An isolated sheet of CoTeMoO<sub>6</sub> (P2<sub>1</sub>2<sub>1</sub>2) (layer count 2) was studied in HISS (remark: not the ground state), where its E<sub>vac</sub> − E<sub>VBM</sub> equals 8.8 eV.

Within HISS+SOC, the (110) face of distrontium divanadate (C2/m) (17.6 Å thick film) is found to have an E<sub>vac</sub> − E<sub>VBM</sub> of 7.9 eV.

Within DFT (r2SCAN), the (010) face of TbSeO<sub>3</sub>Cl (Pnma) (3.5 Å thick film) is found to have an E<sub>vac</sub> − E<sub>VBM</sub> of 5.7 eV.

The (100) face of Ba<sub>2</sub>CaS<sub>3</sub> (Immm) (8.6 Å thick film) was studied in DFT (LDA), where its E<sub>vac</sub> − E<sub>VBM</sub> equals 3.7 eV.